DFT results

formula & symmetry & method & volume [Å³ per atom] \\
\hline
TiPt2S3Se3 & P3m1 & r2SCAN+D3(BJ) & 21 \\